Calculated properties

| Compound | Case | Method | Remark | Result |
|---|---|---|---|---|
| the gas-phase reaction SiF3(OiPr) → SiHF3 + Me2CO | - | ωB97M-V//PBE0-D3(BJ) | not checked against measurements | enthalpy of activation at 298 K (one step) 281.6 kJ/mol; Δ‡G (one step, 298 K, 1 bar) 286 kJ/mol; Δ‡G (one step, 500 K, 1 bar) 288 kJ/mol; Δ‡G (one step, 700 K, 1 bar) 290 kJ/mol |
| gas-phase reaction Hf(MeCp)(OiPr)3 → Hf(MeCp)H(OiPr)2 + Me2CO | - | ωB97M-V//PBE0-D3(BJ) | not checked against measurements; the saddle lies below the separated products | enthalpy of activation at 298 K (one step) 187.0 kJ/mol; Δ‡G (one step, 298 K, 1 bar) 193 kJ/mol; Δ‡G (one step, 500 K, 1 bar) 195 kJ/mol; Δ‡G (one step, 700 K, 1 bar) 198 kJ/mol |
| gas-phase reaction Ga(acac) + H2O → Ga(OH) + Hacac | acac: acetylacetonato | PBE0-D3(BJ)//ωB97M-V | not checked against measurements; the saddle lies below the separated products; the barrier from the reactants' complex may be much higher | one-step activation enthalpy at 298 K relative to the separated reactants 8.2 kJ/mol |
| gas-phase abstraction Ru(dmbd)(CO)3 + OH → Ru(CH3C(CH2)C(CH2)CH2)(CO)3 + H2O | dmbd: 2,3-dimethylbutadiene | PW6B95-D3(BJ)//ωB97X-D3(BJ) | the same calculation in ωB97M-V missed its lab check on activation energies | activation enthalpy at 298 K relative to the separated reactants on the doublet surface -14.2 kJ/mol |
| gas-phase protolysis Rh(acac)(cod) + HCOOH → Rh(HCOO)(cod) + Hacac | Hacac: acetylacetone (enol), acac: acetylacetonate, cod: 1,5-cyclooctadiene | r²SCAN-D4//ωB97X-D3(BJ) | the same calculation in ωB97M-V missed its lab check on activation energies; the saddle lies below the separated products | singlet TS enthalpy relative to isolated reactants (T = 298 K) -23.1 kJ/mol |
| gas-phase silylation Ru(CH3)Cp(CO)2 + Si2H6 → Ru(SiH3)Cp(CO)2 + SiH3CH3 | - | PW6B95-D3(BJ)//ωB97X-D3(BJ) | not checked against measurements; part of the path wasn't followed, so the barrier may be higher | singlet TS enthalpy relative to isolated reactants (T = 298 K) 134.1 kJ/mol |
| gas-phase reaction Ga(iPr)3 + NH3 → Ga(iPr)2(NH2) + C3H8 | - | PBE0-D3(BJ) | not checked against measurements; the barrier from the reactants' complex may be much higher | one-step activation enthalpy at 298 K relative to the separated reactants 48.7 kJ/mol; ΔS‡ (298 K, 1 bar), one step, relative to separated reactants -154 J/(mol K) |
| the gas-phase reaction GeMe3(StBu) → GeMe3(SH) + Me2C=CH2 | - | r²SCAN-D4//PBE0-D3(BJ) | not checked against measurements | enthalpy of activation at 298 K (one step) 204.1 kJ/mol |
| gas-phase reaction TeEt2 → TeHEt + C2H4 | - | ωB97M-V//PBE0-D3(BJ) | not checked against measurements; spin-contaminated | enthalpy of activation at 298 K (one step) 255.0 kJ/mol; Δ‡G (one step, 298 K, 1 bar) 252 kJ/mol; Δ‡G (one step, 500 K, 1 bar) 250 kJ/mol; Δ‡G (one step, 700 K, 1 bar) 248 kJ/mol |
| gas-phase reaction Hf(OtBu)4 + H2O → Hf(OH)(OtBu)3 + tBuOH | - | PBE0-D3(BJ) | not checked against measurements; the saddle lies below the separated products; the reactants first form a complex; the barrier from the reactants' complex may be much higher | one-step activation enthalpy at 298 K relative to the separated reactants -13.9 kJ/mol; ΔS‡ (298 K, 1 bar), one step, relative to separated reactants -207 J/(mol K) |
| gas-phase HI activation by Pt(CH₂CHCH₂)₂ through oxidative addition to yield PtH(CH₂CHCH₂)₂I | - | CCSD(T)//ωB97X-D3(BJ) | the same calculation in ωB97M-V missed its lab check on activation energies; its basis overbinds saddles with such heavy atoms, so the barrier is probably too low | singlet TS enthalpy relative to isolated reactants (T = 298 K) 14.4 kJ/mol |
| gas-phase reaction NiCp2 + H2 → NiCpH + CpH | - | CCSD(T)//PBE0-D3(BJ) | not checked against measurements; the saddle lies below the separated products; the program warned about an electronic state; oxidative addition wasn't searched | one-step activation enthalpy at 298 K relative to the separated reactants 184.1 kJ/mol |